Computed values

According to HSE06, a B antisite on the N site next to a substitutional Be impurity at the B site in hexagonal BN (at the measured lattice, charge 0, spin 1/2, about Cs symmetry, nucleus: N with 3 B at 1.45 to 1.47 Å, 2.51 Å from the atom with the most spin, mean of 2 alike) has a ¹⁴N isotropic hyperfine coupling constant of 0.05 MHz, a dipolar hyperfine coupling T of ¹⁴N (A∥ = A_iso + 2T) of 1.01 MHz, an atomic spin population (Voronoi partitioning) of 0.016 electrons and an integrated p spin density inside the atomic PAW sphere of 0.009 electrons.

According to r²SCAN on HSE06 geometries, Be on Al's site next to Mg on Al's site in wurtzite AlN [P63mc] (charge 0, spin 1, about C1 symmetry, nucleus: N with 1 Be at 1.70 Å, 2 Al at 1.92 to 1.95 Å and 1 Mg at 2.21 Å, 3.22 Å from the atom with the most spin) (remark: in a test radical the isotropic part was over 25% off the all-electron value) has a ¹⁴N isotropic hyperfine coupling constant of 19.8 MHz and a dipolar hyperfine coupling T of ¹⁴N (A∥ = A_iso + 2T) of 15.4 MHz.

At the r²SCAN on HSE06 geometries level, a substitutional Se impurity at the N site in β-Si3N4 (charge +2, spin 1/2, on the N site with 3 Si at a mean 1.73 Å, about C3h symmetry, nucleus: N with 3 Si at 1.73 Å, 5.76 Å from the atom with the most spin, mean of 2 alike) (remark: in a test radical the isotropic part was over 25% off the all-electron value) shows a ¹⁴N isotropic hyperfine coupling constant of 1.20 MHz and a dipolar hyperfine coupling T of ¹⁴N (A∥ = A_iso + 2T) of 0.93 MHz.

According to DD-PBE0 on HSE06 geometries, a substitutional Fe impurity at the Ga site next to a Be interstitial defect in wurtzite GaN [No. 186] (charge +1, spin 2, about Cs symmetry, nucleus: N with 1 Be at 1.65 Å, 3 Ga at 1.98 to 2.03 Å and 1 Fe at 2.19 Å, 2.19 Å from the atom with the most spin, mean of 2 alike) has a ¹⁴N isotropic hyperfine coupling constant of 4.16 MHz, a dipolar hyperfine coupling T of ¹⁴N (A∥ = A_iso + 2T) of 0.78 MHz and an atomic spin population (Voronoi partitioning) of 0.055 electrons.

According to r²SCAN on HSE06 geometries, a substitutional Ga impurity at the Zn site next to a substitutional N impurity at the O site in B4 ZnO (charge +1, spin 1/2, about Cs symmetry, nucleus: N with 1 Ga at 1.89 Å and 3 Zn at 1.99 to 2.15 Å, part of the defect and with the most spin) (remark: in a test radical the isotropic part was over 25% off the all-electron value) has a ¹⁴N isotropic hyperfine coupling constant of 40.6 MHz and a dipolar hyperfine coupling T of ¹⁴N (A∥ = A_iso + 2T) of 28.6 MHz.

According to DD-PBE0 on HSE06 geometries, a substitutional C impurity at the O site next to a substitutional N impurity at the O site in m-ZrO2 (charge 0, spin 1/2, on the O site with 4 Zr at a mean 2.21 Å and the O site with 3 Zr at a mean 2.09 Å, about C1 symmetry, nucleus: N with 1 C at 1.41 Å and 3 Zr at 2.11 to 2.56 Å, part of the defect and with the most spin) (remark: this charge is never the stable one) has a ¹⁴N isotropic hyperfine coupling constant of 13.5 MHz, a dipolar hyperfine coupling T of ¹⁴N (A∥ = A_iso + 2T) of 17.7 MHz, an e²Qq/h (¹⁴N) of -2.60 MHz and an atomic spin population (Voronoi partitioning) of 0.355 electrons.